{"formula": "orthorhombic MgSiN2", "sg": "Pna21", "case": "temperature: 300, grain: 1000", "xc": "DFT (PBEsol)", "κ_lat,c (300 K, BTE, PBEsol) [W/m·K]": 54.52, "lab value": "thermal conductivity = 23 W/(m K) (ceramic, 300 K)"}
{"formula": "rhombohedral La3BiO6", "sg": "R-3", "case": "temperature: 300", "xc": "DFT (PBEsol)", "κ_lat,c (300 K, BTE, PBEsol) [W/m·K]": 2.38}
{"formula": "ilmenite-type magnesium metastannate", "sg": "R-3", "case": "temperature: 300, grain: 20", "xc": "DFT (PBEsol)", "κ_lat,c (300 K, BTE, PBEsol) [W/m·K]": 11.81, "lab value": "MgSnO3 (phase not stated): thermal conductivity = 0.0761 W/(cm K) (317.3 K, bulk density 5.18 g/cm3, water absorption 0.26%)"}
{"formula": "rhombohedral CdInPS", "sg": "R3m", "case": "temperature: 300", "xc": "DFT (PBEsol)", "κ_lat,c (300 K, BTE, PBEsol) [W/m·K]": 17.21}
{"formula": "CsAcNb2O7", "sg": "P4/mmm", "case": "temperature: 300", "xc": "DFT (PBEsol)", "κ_lat,c (300 K, BTE, PBEsol) [W/m·K]": 0.73}
{"formula": "tetragonal AgHg2AlTe4", "sg": "I-42m", "case": "temperature: 300", "xc": "DFT (PBEsol)", "κ_lat,c (300 K, BTE, PBEsol) [W/m·K]": 0.93}
{"formula": "orthorhombic MgHg2Se2S", "sg": "Cmc2_1", "case": "temperature: 300", "xc": "DFT (PBEsol)", "κ_lat,c (300 K, BTE, PBEsol) [W/m·K]": 0.87}
{"formula": "Ca3Ge2O7", "sg": "Cmc21", "case": "temperature: 300, grain: 20", "xc": "DFT (PBEsol)", "κ_lat,c (300 K, BTE, PBEsol) [W/m·K]": 5.07}
{"formula": "CuPt-ordered Ga2AsP", "sg": "R3m", "case": "temperature: 300", "xc": "DFT (PBEsol)", "κ_lat,c (300 K, BTE, PBEsol) [W/m·K]": 33.80, "lab value": "GaP0.5As0.5 (alloy, F-43m): thermal conductivity = 0.14 W/(cm K), or 14 W/(m K) (polycrystal, 273 K, Te-, Se- or Si-doped, n = 2-4e18 cm-3)"}
{"formula": "monoclinic MgZn2Te3", "sg": "Cc", "case": "temperature: 300", "xc": "DFT (PBEsol)", "κ_lat,c (300 K, BTE, PBEsol) [W/m·K]": 10.59}
{"formula": "tetragonal CuGaSnSe4", "sg": "I-4", "case": "temperature: 300", "xc": "DFT (PBEsol)", "κ_lat,c (300 K, BTE, PBEsol) [W/m·K]": 4.42}
{"formula": "monoclinic NaBiO2", "sg": "C2/c", "case": "temperature: 300, grain: 20", "xc": "DFT (PBEsol)", "κ_lat,c (300 K, BTE, PBEsol) [W/m·K]": 2.68}
{"formula": "calcite lutetium orthoborate", "sg": "R-3c", "case": "temperature: 300", "xc": "DFT (PBEsol)", "κ_lat,c (300 K, BTE, PBEsol) [W/m·K]": 7.99}
{"formula": "rhombohedral lanthanum tungsten nitride", "case": "temperature: 300, grain: 20", "xc": "DFT (PBEsol)", "κ_lat,c (300 K, BTE, PBEsol) [W/m·K]": 6.31}
{"formula": "Na2ZnS2", "sg": "Ibam", "case": "temperature: 300, grain: 20", "xc": "DFT (PBEsol)", "κ_lat,c (300 K, BTE, PBEsol) [W/m·K]": 1.07}
{"formula": "hexagonal ScInO3", "sg": "P6_3cm", "case": "temperature: 300", "xc": "DFT (PBEsol)", "κ_lat,c (300 K, BTE, PBEsol) [W/m·K]": 3.11}
{"formula": "Zr3GeO8", "sg": "I-42m", "case": "temperature: 300", "xc": "DFT (PBEsol)", "κ_lat,c (300 K, BTE, PBEsol) [W/m·K]": 3.72}
{"formula": "tetragonal Al2BiSb", "sg": "I-42d", "case": "temperature: 300", "xc": "DFT (PBEsol)", "κ_lat,c (300 K, BTE, PBEsol) [W/m·K]": 11.32}
{"formula": "Ag2CdGeS4", "sg": "Pna21", "case": "temperature: 300", "xc": "DFT (PBEsol)", "κ_lat,c (300 K, BTE, PBEsol) [W/m·K]": 0.77}